| Compound | Symmetry | System | experiment | Functional | Remark | Result |
|---|---|---|---|---|---|---|
| Hg2GeSiAs4 | I-4 | -1% uniaxial strain along [001] | - | SOGGA | - | lowest Γ-point phonon frequency excluding acoustic modes (imaginary reported as negative) 21.39 1/cm |
| VMn3 | Pm-3m | - | - | SevenNet-0 (machine-learned potential) | - | mean atomic volume 11 A^3/atom |
| SrCaZrPbO6 | R3 | +1.6% uniaxial strain along [1-100] | - | r2SCAN | - | a-axis length 5.873 Å; cell parameter along the c axis 14.34 Å; crystallographic density D_x 6.141 g cm⁻³; ⟨d_NN⟩ 2.165 Å; shortest Ca nearest-neighbour distance 2.382 Å; longest Ca bond length in the first coordination shell 2.482 Å |
| ZrTaSi2 | P2_1/m | - | - | r2SCAN | - | crystallographic density D_x 8.378 g cm⁻³; ⟨d_NN⟩ 2.544 Å; a-axis length 5.150 Å; unit-cell edge length b 3.778 Å; cell parameter along the c axis 6.693 Å; lattice angle β of the conventional cell 91.47 deg |
| Cs2ScAlTe4 | C2 | - | - | r2SCAN+D3(BJ) | - | static relative permittivity 7 |
| TiOsCoGa | F-43m | - | - | r2SCAN | - | lowest Γ-point phonon frequency excluding acoustic modes (imaginary reported as negative) 213.0 1/cm |
| α-WO3 | P4/nmm | (100) biaxial strain, ε = -2.4% | unstrained WO3 (P21/c): band gap = 2.72 eV | RS-DDH | - | computed band gap 1.9 eV |
| Ta5Ru | Cmmm | - | - | HSE06 | - | lowest Γ-point phonon frequency excluding acoustic modes (imaginary reported as negative) 105.7 1/cm |
| Ba4N2HBr | R-3m | - | - | PBEsol | - | lowest Γ-point phonon frequency excluding acoustic modes (imaginary reported as negative) 22.32 1/cm |
| Hf2O | P-3m1 | at the lattice parameters of Ti2O | - | vdW-DF2 | - | density of states within about 0.2 eV of the Fermi energy 0.200 states/eV per atom; average Fermi velocity 6.873 10⁵ m/s |
| Nb5In | P4/mmm | (001) biaxial strain, ε = +2.4% | - | HSE06 | - | lowest Γ-point phonon frequency excluding acoustic modes (imaginary reported as negative) 91.46 1/cm |
| InGa3P3As | R3m | - | - | GFN1-xTB (tight binding) | - | mean atomic volume 23 A^3/atom |
| Be2CdHgSe4 | I-4 | - | - | MACE-MPA-0+D3(BJ) (machine-learned potential) | - | formation energy -0.6 eV/atom |
| Ba4Sn2SeS7 | P1 | - | - | vdW-DF3-opt1 | - | formation energy -1.6 eV/atom |
| n = 3 Ruddlesden–Popper Sr4Ti3O10 | - | +1.6% biaxial (110) strain at constant perpendicular cell length | - | r2SCAN | without LO-TO splitting | highest-frequency Γ mode without LO–TO splitting 694 1/cm |
| Ba6NaCd2In3 | Immm | (010) biaxial strain, ε = +2% | - | r2SCAN+SOC | - | mean atomic volume 40 A^3/atom |